Computed values

At the r2SCAN+rVV10 level, initially bare Rh(100), after adsorbing 3.5 H per nm² (1.15 nm² cell) (remark: from a provisional projection; its electronic state is in doubt) shows a ⟨ICOHP⟩ of H–Rh bonds, added H bound to 2 Rh of -2.18 eV and a mean H-Rh bond order (ICOBI) for added H bonded to 2 Rh of 0.34.